At the PET-MAD-S 1.6+D3(BJ) (machine-learned potential) level, BaMoS4 (I41/a) (-3% uniaxial strain along [001]) shows an E(ε) − E(0) of 2.690 meV atom⁻¹ and a uniaxial tensile stress (negative in compression) of -1.029 GPa.
At the DFT (PBE) level, hexagonal Ti-Zn-Sn compound Ti6ZnSn (P-6m2) (biaxial ε∥ = +1%, (11-20) plane) shows an E(ε) − E(0) of 2.066 meV atom⁻¹ and an average in-plane normal stress (+ tensile, − compressive) of 1.969 GPa.
According to PET-OMat-S (machine-learned potential), tetragonal Mn-Fe-Ni compound Mn3Fe2Ni5 (P4/mmm) (biaxial ε∥ = +0.75%, (001) plane) has an E(ε) − E(0) of 0.908 meV atom⁻¹ and an average in-plane normal stress (+ tensile, − compressive) of 1.646 GPa.
At the MACE-MPA-0 (machine-learned potential) level, monoclinic TaWN2 (tantalum tungsten nitride) (Cm) (biaxial ε∥ = +0.8%, (001) plane) shows an E(ε) − E(0) of 1.304 meV atom⁻¹ and an average in-plane normal stress (+ tensile, − compressive) of 2.160 GPa.
At the PET-MAD-S 1.6 (machine-learned potential) level, orthorhombic Ti-Nb compound Ti5Nb (Pmmm) ((010)-plane biaxial strain: +2.4%, cell clamped out of plane) (remark: doubtful: it relaxed to a cell whose proportions differ from the given one's by over 8%) shows an E(ε) − E(0) of 14.10 meV atom⁻¹ and an average in-plane normal stress (+ tensile, − compressive) of 5.373 GPa.
At the PBE+D3 level, cubic KMgH3 (potassium magnesium hydride) (Pm-3m) ((001)-plane biaxial strain: +1.5%, cell clamped out of plane) shows an E(ε) − E(0) of 1.489 meV atom⁻¹ and an average in-plane normal stress (+ tensile, − compressive) of 1.192 GPa.
At the r2SCAN meta-GGA level, monoclinic As1 Mg1 O6 V1 (Cm) (-0.75% strain applied along the [001] axis) shows an E(ε) − E(0) of 0.325 meV atom⁻¹ and a uniaxial tensile stress (negative in compression) of -0.769 GPa.
At the GFN1-xTB (tight binding) level, rock-salt AgCl ((110)-plane biaxial strain: +3%, cell clamped out of plane) shows an E(ε) − E(0) of 14.78 meV atom⁻¹ and an average in-plane normal stress (+ tensile, − compressive) of 3.359 GPa.
According to MACE-MPA-0 (machine-learned potential), a freestanding sheet of ordered TiSe0.25S1.75 (+1.5% uniaxial strain along the shortest lattice vector) has an E(ε) − E(0) of 1.902 meV atom⁻¹ and a uniaxial stress (tension positive) of 1.175 N/m.
At the PBE+D3(BJ) level, orthorhombic ordered Sn0.5Si0.5O2 (Cmmm) (biaxial ε∥ = -2%, (001) plane) shows an E(ε) − E(0) of 10.49 meV atom⁻¹ and an average in-plane normal stress (+ tensile, − compressive) of -8.513 GPa.
According to GFN1-xTB (tight binding), trigonal Al1 B5 N6 (P3m1) (-1% strain applied along the [1-100] axis) has an E(ε) − E(0) of 1.328 meV atom⁻¹ and a uniaxial tensile stress (negative in compression) of -6.340 GPa.
At the DFT-LDA level, polar orthorhombic HfO2 (Pca21) (biaxial ε∥ = -1.5%, (001) plane) shows an E(ε) − E(0) of 7.956 meV atom⁻¹ and an average in-plane normal stress (+ tensile, − compressive) of -8.135 GPa.
At the DFT-LDA level, SiO2 (C2) (+2% biaxial strain in the (001) plane, other dimensions held) shows an E(ε) − E(0) of 4.995 meV atom⁻¹ and an average in-plane normal stress (+ tensile, − compressive) of 2.391 GPa.
According to PET-MAD-S 1.6 (machine-learned potential), Si5GeN8 (Pm) (+3% biaxial strain in the (001) plane, other dimensions held) has an E(ε) − E(0) of 30.61 meV atom⁻¹ and an average in-plane normal stress (+ tensile, − compressive) of 14.51 GPa.
At the MACE-MPA-0 (machine-learned potential) level, rock-salt CdS (Fm-3m) (biaxial ε∥ = +1.5%, (001) plane) shows an E(ε) − E(0) of 3.225 meV atom⁻¹ and an average in-plane normal stress (+ tensile, − compressive) of 1.587 GPa.
According to PET-OMat-S (machine-learned potential), rhombohedral ordered Ge0.125Si0.875 (R3m) (-3% strain applied along the [0001] axis) has an E(ε) − E(0) of 10.12 meV atom⁻¹ and a uniaxial tensile stress (negative in compression) of -5.189 GPa.